DFT results

When AlN (uniaxial [0001] strain of +0.5%) is calculated with PBEsol+D3(BJ), the E_strained − E_unstrained is 0.184 meV atom⁻¹ and the longitudinal stress in uniaxial tension (+) or compression (−) is 1.560 GPa.